Computed values

ordered GaTe0.5Se0.25S0.25 (space group #156)
functional: PBE+D3(BJ)
remark: doubtful: the gap is so narrow that the bands may be inverted
directional harmonic mean hole mass ⟨1/m_h*⟩⁻¹: 0.235 m₀